monoclinic Pd₁₃Al₂ (space group C2/m, monoclinic), elements: metals by PBEsol => formation energy E_f of the most favorable swap defect between two different elements -0.02 eV
m-zirconium oxide, gap: HSE06, wavelength: 589, thickness: 500 by an independent-particle absorption spectrum (r2SCAN, shifted to HSE06's gap) => calculated absorption onset offset E_onset − Eg 0.06 eV, real part of the complex refractive index at 589 nm 2.16, Δn at 589 nm 0.087 [measured: refractive index = 2.2 (baddeleyite, at 589 nm), size of the birefringence = 0.07 (baddeleyite, greatest minus least index)]